DFT results

We ran r2SCAN and r2SCAN+rVV10 on F3 In1 Sn1 (#8) and found that its static dielectric constant is 20. Measurements on MnTiO3 (R-3) find a static permittivity of 20.4 (ceramic, microwave frequency). When MnTiO3 (R3c) is calculated with r2SCAN+U and HSE06, the static dielectric constant is 30. We ran r2SCAN+U and PBEsol+U on Br5 K2 U1 (#62) and found that its static dielectric constant is 8. We ran r²SCAN on Al2 Ge2 O8 Sr1 (#147) and found that its static dielectric constant is 7. When Mo3 S4 Se4 W1 (#156) is calculated with r2SCAN and r2SCAN+rVV10, the static dielectric constant is 12. We ran r2SCAN and r2SCAN+rVV10 on C5H12CdCl3N (#9) and found that its static dielectric constant is 5. When O1 Pr1 Sb1 Zn1 (#129) is calculated with r²SCAN, the static dielectric constant is 24. When Ca2 Ga1 O6 V1 (#14) is calculated with r²SCAN, the static dielectric constant is 62.